## trigonal Zn6Te5S in #157
HSE06@PBE results
calculated energy band gap: 1.92 eV

## Ge3Si3N8 in C2
PBE0@PBE results
calculated energy band gap: 5.19 eV

## Mo2S3Se, isolated sheet
HSE06@PBE results
calculated energy band gap: 2.26 eV

## rhombohedral YAuO3 in #155
DFT-HSE06 results
calculated energy band gap: 0.00 eV